DFT results

[hybrid DFT (HSE06)] a Ga vacancy near the interface of pseudomorphic Al0.5Ga0.5N on GaN(0001), 4.2 Å into the GaN from interface 2, the N face, (000-1), of GaN against Al0.5Ga0.5N, at a site bonded to 4 N (remark: one site in one model; this method missed its lab check): defect level above the GaN VBM for a change of charge from 0 to -1 with atoms frozen in the initial-state geometry = 1.85 eV, relaxation energy after the vertical transition from charge 0 to -1 = 0.46 eV, defect level above the GaN VBM for a change of charge from -1 to 0 with atoms frozen in the initial-state geometry = 0.90 eV, relaxation energy after the vertical transition from charge -1 to 0 = 0.49 eV, ΔQ (0/-1) = 1.7 amu^½ Å